Calculated properties

formula	symmetry	case	observed	method	remark	result
GeO (germanium(II) oxide)	-	2D sheet	-	GGA-PBE	doubtful	average in-plane Young's modulus of the sheet 56.06 N/m
cubic WSe3 (tungsten triselenide)	Pm-3m	-	-	PET-MAD-S 1.6 (machine-learned potential)	-	GH 22.73 GPa; isotropic Young's modulus in the Voigt–Reuss–Hill (VRH) scheme 62.25 GPa; c11 176.4 GPa; c12 31.25 GPa; c44 7.61 GPa; VRH Poisson's ratio 0.370
rhombohedral BaHfCCl	R3m	-	-	PET-MAD-S 1.6 (machine-learned potential)	-	formation enthalpy -1.02 eV atom⁻¹
trigonal Hg2SeTe	P3m1	-	-	GGA-PBE	-	min. optical phonon freq. at Γ (imag. as negative) 18.39 cm⁻¹
tetragonal GeSi4C5	I-4	-	-	MACE-MPA-0 (machine-learned potential)	-	min. optical phonon freq. at Γ (imag. as negative) 259.3 cm⁻¹
monoclinic ZrTi3O8	P2/m	+1.5% isotropic strain within the (100) plane	-	GFN1-xTB (tight binding)	-	computed lowest direct band-gap energy E_dir 1.587 eV
vacancy-ordered double perovskite Cs2TeCl6	Fm-3m	-	a = 10.47 Å (K2PtCl6 type (J1_1)), density 3.51 g/cm³ (cubic)	GGA-PBEsol	-	unit-cell parameter a 10.44 angstrom; crystallographic density Dx 3.538 g/cm³; average nearest-neighbor distance ⟨dNN⟩ 2.800 angstrom; shortest bond length from Cs to its first coordination sphere 3.692 angstrom; distance from Cs to its farthest first-shell neighbor 3.692 angstrom
B2 LuAu	Pm-3m	-	-	GGA-PBEsol	-	c44 48.09 GPa; VRH Poisson's ratio 0.326; polycrystalline P-wave velocity 3.342 km/s; polycrystalline shear wave velocity 1.697 km/s; elastic-constant Debye temperature TD 205.1 K